K7LiPb8O12 in R3, neutral Pb vacancy | r²SCAN | total magnetic moment change ΔM upon vacancy formation 0.00 μB
tetragonal F8 Ga3 in I4/mmm, neutral vacant Ga site | r²SCAN | total magnetic moment change ΔM upon vacancy formation 1 μB
CeSiO4 in I41/amd, neutral Ce vacancy | r²SCAN | total magnetic moment change ΔM upon vacancy formation 2 μB
ferropseudobrookite (FeTi2O5), neutral vacant Fe site | r2SCAN+U | total magnetic moment change ΔM upon vacancy formation 4 μB
tetragonal Ca4 Si1 Te2 in I-42d, neutral vacant Te site | r²SCAN | total magnetic moment change ΔM upon vacancy formation 0.00 μB
monoclinic As1 Os1 Se1 in P2_1/c, neutral vacant As site | r2SCAN+rVV10 | total magnetic moment change ΔM upon vacancy formation 0.98 μB
orthorhombic Mg1 O5 W1 Y1 in Pbam, neutral vacant W site | r²SCAN | total magnetic moment change ΔM upon vacancy formation 0.00 μB
hexagonal C1 Ti1 V1 Zn1 in P6_3mc, neutral vacant C site | r²SCAN | total magnetic moment change ΔM upon vacancy formation 2.78 μB
KB4CN3 in Pmm2, neutral N vacancy | r²SCAN | total magnetic moment change ΔM upon vacancy formation 1 μB
hexagonal B1 Mg2 Pd6 in P6_3mc, neutral vacant Mg site | r²SCAN | total magnetic moment change ΔM upon vacancy formation 0.00 μB
K3Sr5Ge4Ta4O24 in P4/mmm, neutral O vacancy | r²SCAN | total magnetic moment change ΔM upon vacancy formation 0.00 μB
rhombohedral Bi1 Na1 S2 in R-3m, neutral vacant Bi site | r²SCAN | total magnetic moment change ΔM upon vacancy formation 1 μB
Sr3Al2N4 in Pnna, neutral N vacancy | r2SCAN+rVV10 | total magnetic moment change ΔM upon vacancy formation 1 μB
K2Li3MnO4 in I41/acd, neutral O vacancy | r2SCAN+U | total magnetic moment change ΔM upon vacancy formation 0.00 μB
orthorhombic C4 Re1 W3 in Fmm2, neutral vacant C site | r²SCAN | total magnetic moment change ΔM upon vacancy formation 0.00 μB
monoclinic ordered CuGaTe0.5Se1.5 in C2, neutral vacant Ga site | r²SCAN | total magnetic moment change ΔM upon vacancy formation 0.00 μB